First-principles data

We ran HSE06 hybrid DFT on Zn3MoN4 (space group Pmn2_1, no. 31) (elements: metals) and found that its energy of the cheapest swap of two unlike atoms is 4.32 eV.